Computed values

[TASK on r2SCAN geometries] arsenic-doped InSb (F-43m) with a dopant concentration of 4.5×10²⁰ atoms/cm³ (3.12% of the antimony replaced), periodic array of neutral dopants, at the undoped r2SCAN+rVV10 lattice, no spin-orbit coupling (remark: not checked against measurements): CB velocity ratio (doped/undoped, corrected for zone folding, at the EF expected for 1 e⁻ per dopant) = 0.99, conduction-band spectral weight after unfolding, at the energy one electron per impurity atom would reach = 98 %, As character of the CB (at EF for 1 e⁻ per dopant) = 2.6 %, host CB weight on the substitution site before doping (at EF for one electron per dopant) = 1.6 %
[HSE06 on r2SCAN geometries] InAs:Ca (F-43m, [Ca] = 1.1×10²¹ cm⁻³, 6.25% of the In sublattice), periodic array of neutral dopants, at the undoped r2SCAN+rVV10 lattice, no spin-orbit coupling (remark: not checked against measurements): v_doped/v_undoped (band velocity at the Fermi surface, supercell folding corrected) = 0.80, spectral weight of the band crossing EF after unfolding = 86 %, projection of the band onto Ca atoms at the Fermi surface = 3.0 %, fraction of the band on the replaced host atom prior to doping, at the Fermi surface = 1.7 %
[LAK on r2SCAN geometries] wurtzite CdSe (P63mc) with Cl on 2.78% of the Se sites (4.9×10²⁰ cm⁻³), periodic array of neutral dopants, at the undoped r2SCAN+rVV10 lattice, no spin-orbit coupling (remark: not checked against measurements): v_doped/v_undoped (band velocity at the Fermi surface, supercell folding corrected) = 0.98, spectral weight of the band crossing EF after unfolding = 95 %, projection of the band onto Cl atoms at the Fermi surface = 1.8 %, fraction of the band on the replaced host atom prior to doping, at the Fermi surface = 1.5 %
[HSE06 on r2SCAN geometries] Be-doped 4H-SiC (P6₃mc, 1.56% of C sites substituted, 7.6×10²⁰ cm⁻³), periodic array of neutral dopants, site beside 4 Si (quasi-cubic), at the undoped r2SCAN lattice, site symmetry 3m, no spin-orbit coupling (remark: not checked against measurements; another form is close in energy, and other methods may prefer it): doped-to-pristine valence band velocity ratio with band folding removed, at the level reached by one hole per dopant = 0.94, spectral weight kept by the valence band after unfolding, at the nominal EF for one hole per dopant = 77 %, percentage of valence-band character on Be at the hole Fermi level for one hole per dopant = 0.6 %, undoped-host share of the valence band on the replaced atom at the Fermi level for one hole per dopant = 1.1 %
[TASK on r2SCAN geometries] phosphorus-doped GaSb (F-43m) with a dopant concentration of 5.5×10²⁰ atoms/cm³ (3.12% of the antimony replaced), periodic array of neutral dopants, at the undoped r2SCAN+rVV10 lattice, no spin-orbit coupling (remark: not checked against measurements): CB velocity ratio (doped/undoped, corrected for zone folding, at the EF expected for 1 e⁻ per dopant) = 0.97, conduction-band spectral weight after unfolding, at the energy one electron per impurity atom would reach = 88 %, P character of the CB (at EF for 1 e⁻ per dopant) = 3.3 %, host CB weight on the substitution site before doping (at EF for one electron per dopant) = 1.6 %
[HSE06 on r2SCAN geometries] In2O3 (Ia-3) with Br on 2.08% of the O sites (9.5×10²⁰ cm⁻³), periodic array of neutral dopants, at the undoped r2SCAN lattice, no spin-orbit coupling (remark: not checked against measurements): v_doped/v_undoped (band velocity at the Fermi surface, supercell folding corrected) = 1.01, spectral weight of the band crossing EF after unfolding = 97 %, projection of the band onto Br atoms at the Fermi surface = 1.1 %, fraction of the band on the replaced host atom prior to doping, at the Fermi surface = 1.0 %
[HSE06 on r2SCAN geometries] Zn2SnO4 (P4122) with Sb on 25% of the Sn sites (3.1×10²¹ cm⁻³), periodic array of neutral dopants, at the undoped r2SCAN lattice, no spin-orbit coupling (remark: not checked against measurements): v_doped/v_undoped (band velocity at the Fermi surface, supercell folding corrected) = 0.98, spectral weight of the band crossing EF after unfolding = 81 %, projection of the band onto Sb atoms at the Fermi surface = 22 %, fraction of the band on the replaced host atom prior to doping, at the Fermi surface = 6.1 %
[HSE06 on r2SCAN geometries] In2O3 (cubic, Ia-3) with a substitutional Mo content of 9.5×10²⁰/cm³ (3.12% of In lattice sites), periodic array of neutral dopants, site beside 6 O, at the undoped r2SCAN lattice, site symmetry -3, no spin-orbit coupling (remark: not checked against measurements; another form is close in energy, and other methods may prefer it): CB velocity ratio (doped/undoped, corrected for zone folding, at the EF expected for 1 e⁻ per dopant) = 0.98, conduction-band spectral weight after unfolding, at the energy one electron per impurity atom would reach = 97 %, Mo character of the CB (at EF for 1 e⁻ per dopant) = 1.2 %, host CB weight on the substitution site before doping (at EF for one electron per dopant) = 1.7 %